## Sc1 Se3 Si1 in R-3
LDA results
volume: 23.0 Å^3/atom

## Cu2 S2 Se2 Si1 Zn1 in C2
vdW-DF3-opt2 results
volume: 19.5 Å^3/atom

## Pb3 Te5 Zn2 in I-4m2, on the lattice of Zn2Hg3Te5
PBEsol results
remark: without LO-TO splitting
highest Γ-point phonon frequency: 231 cm⁻¹

## ScGe2GaSeS4 in Cm
r²SCAN results
lowest q = 0 optical phonon frequency ν<sub>opt</sub> (minus sign if imaginary): -127.2 cm⁻¹

## As3 B7 P2 Sb2 in R3m
PET-OMAD-S+D3(BJ) (machine-learned potential) results
lowest q = 0 optical phonon frequency ν<sub>opt</sub> (minus sign if imaginary): 56.92 cm⁻¹
Tr(κ<sub>L</sub>)/3 at room temperature: 135.7 W m⁻¹ K⁻¹
lattice thermal conductivity κ<sub>⊥</sub> (normal to c) at room temperature: 179.7 W m⁻¹ K⁻¹
lattice thermal conductivity κ<sub>L</sub> along c at room temperature: 47.68 W m⁻¹ K⁻¹
average lattice thermal conductivity of the isotopically pure crystal at room temperature: 147.2 W m⁻¹ K⁻¹

## F1 H1 O1 Th1 in R-3m
r²SCAN+D3(BJ) results
volume: 12.8 Å^3/atom

## ZnAl<sub>2</sub>S<sub>4</sub> (zinc aluminum sulfide) in P-42m
rSCAN results
calculated E<sub>g</sub>^dir: 3.508 eV

## Ir2AgAuSn8 in I4/mmm
PBEsol results
K<sub>0</sub>: 94 GPa

## Al1 Ca1 O6 Sr1 Ta1 in F-43m
MACE-MPA-0 (machine-learned potential) results
volume: 11.9 Å^3/atom

## KTaO3 in Pm-3m
mBJ results
calculated VBM–CBM gap: 3.48 eV
experiment: band gap = 3.5 eV (perovskite)

## Cs2 H6 In1 Na1 in Fm-3m, at 3 GPa
PET-MAD-S 1.6 (machine-learned potential) results
volume: 15.6 Å^3/atom

## C1 Ge5 in P3m1
r²SCAN results
lowest q = 0 optical phonon frequency ν<sub>opt</sub> (minus sign if imaginary): 62.30 cm⁻¹